{"compound": "hexagonal germanium", "space_group": "P63/mmc, #194", "system": "C-on-Ge substitutional defect at the (0001)-plane I3 (T2) SF, q = 0", "method": "r²SCAN (VASP)", "Q_Bader(C), site nearest the fault plane [e]": -1.1, "minimum C–Ge separation for the site nearest the fault plane [angstrom]": 2.102, "C off-site displacement (site nearest the fault plane) [angstrom]": 0.02, "QTAIM charge of C at a site remote from the fault [e]": -1.2, "shortest C–Ge bond length far from the fault [angstrom]": 2.100, "distance of the C atom from its ideal site in the bulk-like region far from the fault [angstrom]": 0.01}
{"compound": "a free-standing (100) film of 6 cation layers cut from monoclinic (P21/c) HfO2", "system": "with 1 NH3 taken up on each face per 27 Å² cell", "method": "PBEsol on r²SCAN+rVV10 geometries", "remark": "not checked against measurements", "surface energy σ (mean of both faces, relative to the crystal and free NH3 at 0 K) [J m-2]": 0.9, "energy with respect to the bulk monoclinic (P21/c) phase and isolated NH3 at 0 K [meV per cation]": 245.6, "binding energy per adsorbed NH3 relative to the pristine film (negative for favorable binding) [eV]": -1.608}
{"compound": "gas-phase dissociative electron attachment e⁻ + ZnMeEt → ZnEt + CH3⁻", "method": "r²SCAN-D4//ωB97X-D3(BJ)", "remark": "not checked against measurements", "thermodynamic threshold (T = 0 K) [eV]": 2.99}
{"compound": "a 6-atom Zn cluster on monolayer WSe2", "system": "unreacted with the surface", "method": "rev-vdW-DF2", "remark": "the same calculation in r2SCAN+rVV10 missed its lab check; a larger cell may hold a lower, longer shape", "energy of the heaped or upright form less the flat-lying form [eV]": 0.17}
{"compound": "α-GeTe", "space_group": "R3m", "system": "Si on Ge's site, in the growth that favours it most, with chemical potentials relative to the elements of -0.11 eV for Si and 0 eV for Ge", "method": "r²SCAN+rVV10 with HSE06 band edges", "remark": "the defect may not keep this charge in a larger cell; not checked against measurements", "formation energy at the VBM for charge state -1 [eV]": 1.72, "formation energy at the VBM for charge state -2 [eV]": 2.64}
{"compound": "gas-phase reaction GeMe2(OMe)2 → GeMe2(OMe) + OMe", "method": "PBE0-D3(BJ)", "remark": "not checked against measurements", "DH_298 (bond dissociation enthalpy) [kJ mol⁻¹]": 370.9, "ΔrS(298 K, 1 bar) [J/(mol K)]": 181}
{"compound": "[1-10] symmetric tilt grain boundary Σ17(223) of fcc copper", "method": "DFT (r2SCAN)", "minimum Cu-Cu distance [angstrom]": 2.36}
{"compound": "amorphous InGaZnO4 (cooled at 270 K/ps)", "system": "O atom (bonded to 2 In and 2 Zn; 3.98 Å from the defect) at interstitial H (charge +1; as a hydroxyl; nearest metals Ga at 2.4 Å, Zn at 2.5 Å, Zn at 2.6 Å, In at 2.9 Å and Zn at 2.9 Å)", "method": "DFT (r2SCAN)", "remark": "not checked against measurements; a learned potential made the glass; includes a lasting rearrangement of the glass; without the cell's charged background, about 0.2 eV higher per unit of positive charge; with the core hole its sign may differ", "ΔEB(O 1s, initial state) with respect to the pristine-film O average [eV]": 0.17, "O 1s BE shift (initial state only, same atom, defective minus pristine) [eV]": 0.13}
{"compound": "monoclinic zirconia", "system": "arsenic on the zirconium site, q = -1", "method": "DFT-PBEsol", "minimum arsenic–oxygen separation r_min [angstrom]": 1.86, "As–O stretching force constant for the nearest O atom [eV/Å²]": 8.4, "distance between As and its 2nd closest neighboring O atom [angstrom]": 1.87, "bond-stretching force constant between arsenic and its 2nd closest oxygen atom [eV/Å²]": 7.7, "interatomic distance r(As–O) to the 3rd closest O atom [angstrom]": 1.90, "As–O stretching force constant for the 3rd nearest O atom [eV/Å²]": 7.1}
{"compound": "gaseous CF", "system": "name: carbon monofluoride", "method": "r²SCAN-D4//ωB97X-D3(BJ)", "remark": "not checked against measurements", "IP_vert [eV]": 9.85, "EA (vertical) [eV]": 0.38, "vertical detachment energy of the anion [eV]": 1.04}
{"compound": "gas-phase dissociative ionization e⁻ + c-C4H3F5 → C4H2F5 (SMILES FC1[CH]C(F)(F)C1(F)F) + H⁺ + 2 e⁻", "system": "parent molecule: 1,1,2,2,3-pentafluorocyclobutane", "method": "r²SCAN-D4//ωB97X-D3(BJ)", "thermodynamic threshold (T = 0 K) [eV]": 17.76}
{"compound": "Si3H8* → SiH3SiHSiH3* + H* step on ruthenium/silicon-terminated CsCl-type RuSi(110)", "method": "optB88-vdW//rev-vdW-DF2", "remark": "the same calculation in rev-vdW-DF2 missed its lab check; an adsorbate has partly split; the surface itself rearranges; it probably has a faster way to split", "ETS − EIS, with the adsorbed reactant as initial state [eV]": 0.60}
{"compound": "AlN(0001) surface terminated by NH2 on three quarters of the top Al and by NH3 on the remaining quarter", "system": "reaction N-H* + Ru(cymene)(chd) → N-Ru(cymene)(chd·H)* (Ru(cymene)(chd) = (1,3-cyclohexadiene)(p-cymene)ruthenium), surface cell area 1.00 nm², p = 10 Pa", "method": "transition-state theory on optB88-vdW//r²SCAN+rVV10", "remark": "r2SCAN+rVV10 missed its lab check on sticking probabilities; a higher saddle may lie on the way; a lower path may exist; crowded by its periodic images; includes a surface proton's move; the polar slab has an unscreened field", "lg(k_rev/s⁻¹), T = 250 °C": 5.3}
{"compound": "second transition state in the aqueous oxidation of the Si-Ge bond of SiH(GeH3)(SiH3)-GeH3 (a cluster model of SiGe) by HO2⁻", "system": "3 further explicit waters, etchant at 1 mol/L, multistep oxidation; at this point: Ge-O forms, Si-Ge breaks and O-O breaks", "method": "B3LYP-D4/C-PCM", "silicon–germanium separation along the bond to the leaving group [angstrom]": 2.584, "magnitude of the imaginary wavenumber [cm⁻¹]": 322}
{"compound": "monoclinic HZO", "space_group": "Pc, #7", "system": "fluorine on the oxygen site next to nitrogen on the oxygen site, polar orthorhombic polymorph, alternating (001) monolayers of Hf and Zr, total charge 0, on oxygen sites with coordination shells [2 × Zr at 2.04–2.16 Å, 1 × Hf at 2.13 Å] and [2 × Hf at 2.12–2.24 Å, 2 × Zr at 2.15–2.26 Å]", "method": "DFT (r2SCAN)", "remark": "such values missed their lab check, which had only other elements; the frozen core may make Hf's shifts 10 to 20% too large", "Hf 4f EB(defective) − EB(pristine) in the initial-state picture for an atom 1.8 Å from the defect centre [eV]": -0.10, "Hf 4f EB(defective) − EB(pristine) in the initial-state picture for an atom 3.2 Å from the defect centre [eV]": -0.23}
{"compound": "amorphous gallium-zinc oxide (1:5 Ga:Zn)", "system": "O atom (neighbours Zn at 1.83 Å (which has 3 O), Zn at 1.93 Å (4 O), Zn at 1.94 Å (4 O); 3.13 Å from the defect) at an O vacancy (charge +1; the missing O was bonded to 1 Ga and 3 Zn; nearest metals Ga at 1.7 Å, Zn at 1.9 Å, Zn at 2.5 Å, Zn at 2.7 Å and Ga at 3.2 Å)", "method": "LAK on r²SCAN geometries", "remark": "not checked against measurements; a learned potential made the glass; this form is never the stable one in HSE06", "¹⁷O isotropic hyperfine coupling constant [MHz]": -50.6, "smallest-magnitude principal value of the ¹⁷O hyperfine tensor [MHz]": -36.1, "principal ¹⁷O hyperfine coupling constant of intermediate magnitude [MHz]": -36.7, "principal value of A(¹⁷O) with the largest magnitude [MHz]": -79.2}
{"compound": "bare Co(0001)", "system": "tetrakis(dimethylamido)titanium adsorbed, 0.84 nm² cell, gas at 10 Pa", "method": "transition-state theory on optB88-vdW//r²SCAN+rVV10", "remark": "not checked against measurements; crowded by its periodic images", "log10 of the equilibrium site occupancy (fraction of sites) by the intact molecule at 250 °C, neglecting reactions": -0.6}
{"compound": "BaPd2Sb2", "space_group": "I4/mmm", "system": "r2SCAN structure", "method": "HSE06 + Boltzmann transport with a constant mean free path", "remark": "the same calculation in r2SCAN missed its lab check; without dispersion, so weakly bound layers or chains may lie too far apart", "ordinary RH at 295 K (H ∥ a, low-field limit, negative if electron-like) [×10⁻¹⁰ m³/C]": 0.955, "295 K low-field ordinary Hall coefficient (B along c, electrons negative, holes positive) [×10⁻¹⁰ m³/C]": -0.638, "orientation-averaged normal Hall coefficient at 295 K (low field, negative for n-type conduction) [×10⁻¹⁰ m³/C]": 0.424}
{"compound": "perovskite SrTiO3 with 3 Ba for Sr in 4 formula units", "system": "lowest arrangement found, (001) film at -1% biaxial strain, space group P4mm, pseudocubic axes a ≤ b, single domain at 0 K and fixed strain", "method": "DFT (LDA)", "remark": "the same calculation in r2SCAN+rVV10 missed its lab check; functionals give different space groups; for one orientation of the dopants; the cell is polar, so this may be a frozen ferroelectric's response; omits the quantum motion that keeps real SrTiO3 non-polar", "secant permittivity along the film normal between ±1 MV/cm": 46.9, "change in out-of-plane polarization from 0 to 1 MV/cm, for the stiffer sign of the field [μC/cm2]": 3.51, "out-of-plane Wst at 1 MV/cm (stiffer field polarity) [J/cm³]": 1.68}
{"compound": "rock salt-type Al0.67Sc0.33N:Lu (8.33% of cations)", "system": "relaxed lattice parameters and positions (zero stress), one Al28Sc16Lu4N48 SQS, no configurational averaging", "method": "r²SCAN+rVV10", "remark": "not checked against measurements", "unit-cell parameter a [angstrom]": 4.281}
{"compound": "amorphous indium-gallium oxide (3:1 In:Ga)", "system": "12 O atoms (those within 4 Å of the defect) at an O vacancy (charge +2; the missing O was bonded to 2 In and 2 Ga; nearest metals In at 2.2 Å, Ga at 2.4 Å, In at 2.5 Å, Ga at 2.6 Å and Ga at 3.4 Å)", "method": "DFT (r2SCAN)", "remark": "not checked against measurements; a learned potential made the glass; includes a lasting rearrangement of the glass; without the cell's charged background, about 0.2 eV higher per unit of positive charge", "average O 1s XPS binding-energy shift (initial-state approximation, referenced to the same atoms without the defect) [eV]": 0.19}
{"compound": "cubic gold", "space_group": "Fm-3m, #225", "system": "self-supporting film (orientation (110), thickness 1.17 nm), 8 monolayers, 300 K, transport along [001]", "method": "RPBE on rescaled r²SCAN geometries", "remark": "not checked against measurements", "width-normalized ballistic conductance at ΔEF = -0.2 eV [G₀/nm]": 10.9, "width-normalized ballistic conductance at ΔEF = -0.1 eV [G₀/nm]": 10.9, "width-normalized ballistic conductance at ΔEF = +0.1 eV [G₀/nm]": 10.7, "width-normalized ballistic conductance at ΔEF = +0.2 eV [G₀/nm]": 10.9}
{"compound": "AlF3 adsorbed on Rh(211)", "method": "r²SCAN+rVV10//rev-vdW-DF2", "remark": "the same calculation in rev-vdW-DF2 missed its lab check; the slab's lower magnetic state isn't used", "energy of adsorption (negative = exothermic) [eV]": -2.24, "formation energy (reference species: Al(s), HF(g), H2(g)) [eV]": -6.03}
{"compound": "cubic diamond (carbon)", "system": "fluorine substitutional, 0 charge state, S = 3/2, near-C3v symmetry", "method": "hybrid DFT (HSE06)", "remark": "a state with opposed spins is lower; not HSE06's ground state", "spin population summed over all C atoms [electrons]": 2.81, "spin population summed over all F atoms [electrons]": 0.20}
{"compound": "hydroxylated tetragonal SrTiO3(001), SrO-ended, with 3.3 OH that bridge two Sr and 3.3 lattice OH per nm²", "system": "etch step *Sr + *OH + HCl(g) → *Sr-Cl + H2O(g) (HCl turning OH into H2O, with its Cl going to Sr), 1.21 nm² slab cell", "method": "RPBE//r²SCAN+rVV10", "remark": "not checked against measurements; a better way to the gas may need less; the surface is metastable, as it has a lower form", "desorption energy of the volatile product [eV]": 0.67}
{"compound": "substitutional Hf at a site 2.2 Å below the Ir(111) surface", "method": "BEEF-vdW on rescaled rev-vdW-DF2 geometries", "remark": "the same calculation in rev-vdW-DF2 missed its lab check on pure metals", "substitution energy of Hf for Ir relative to bulk Hf and bulk Ir [eV]": -3.11, "segregation energy ΔE_seg referenced to a like site 4.4 Å beneath the surface (negative values favour this site) [eV]": -0.67}
{"compound": "gas-phase dissociation AlH(OiPr) → AlH + OiPr", "method": "CCSD(T)//ωB97X-D3(BJ)", "remark": "not checked against measurements", "BDE(0 K) [eV]": 3.53}
{"compound": "amorphous Ga2O3", "system": "Ga atom (bonded to 4 O; 3.50 Å from the defect) at an O vacancy holding one H (charge -1; as H on metal; the missing O was bonded to 3 Ga; nearest metals Ga at 1.6 Å, Ga at 1.9 Å, Ga at 2.4 Å, Ga at 3.2 Å and Ga at 3.5 Å)", "method": "HSE06 on r²SCAN geometries", "remark": "such values missed their lab check; a learned potential made the glass; metals trap two of the electrons, and in HSE06 such forms are almost never as stable as charge +1; the sign means little, as η is near 1", "⁷¹Ga C_Q [MHz]": 12.5}
{"compound": "polar orthorhombic (Pca21) Hf0.5Zr0.5O2 with Ce on 6.25% of the cation sites", "system": "(001) film at +1% biaxial strain, one quasi-random Hf15Zr15Ce2O64 cell", "method": "r²SCAN+rVV10", "crystal density [g/cc]": 8.057, "effective IR-active phonon frequency [cm⁻¹]": 291}
{"compound": "one K atom on free-standing pristine monolayer 1T-SnS2", "method": "RPBE on r²SCAN+rVV10 geometries", "remark": "not checked against measurements; may not be converged", "Eb for penetration through the sheet, from the landing site [eV]": 4.13}
{"compound": "Ta in place of one Co atom 0.2 Å below the Al/Co-terminated CoAl(110) surface", "method": "rev-vdW-DF2", "vertical position of Ta above the clean surface's outermost atoms [angstrom]": -0.09, "distance of Ta from the ideal lattice position [angstrom]": 0.11, "r(Ta–nearest Co) [angstrom]": 2.60, "r(Ta–nearest Al) [angstrom]": 2.65, "Bader charge of the tantalum atom [e]": 0.13, "Δr_max (host atoms) [angstrom]": 0.32}
{"compound": "clean Si(100)-p(2×2) surface with asymmetric dimers", "system": "surface Si atom (bonded to 3 Si, and to C of the adsorbate; 0.2 Å below the adsorbate-free surface's top heavy atom) beside reacted AlMe3 (split into C2H6Al (on Si) and CH3 (on Si)), adsorbate coverage of 0.85 per nm²", "method": "HSE06 ΔSCF on r²SCAN+rVV10 geometries", "remark": "its lab check passed, but had no case like this; other products may be lower", "EB(Si 2p3/2) (adsorbate-free surface E_vac = 0, calibrated to one experimental line) [eV]": 104.53, "XPS chemical shift of Si 2p3/2 from the substrate component [eV]": 0.23}